crystal, space group, method, electronic DOS at the Fermi energy [per eV per atom]
LaYZnIn, "F-43m, cubic", DFT-r2SCAN, 0.80
Co3Ni2Ir3, "C2/m, monoclinic", DFT-r2SCAN, 1.13